{"formula": "monoclinic Y2GeSiO7", "sg": "No. 8", "xc": "GW (G₀W₀@PBE)", "calculated minimum direct band gap [eV]": 6.684}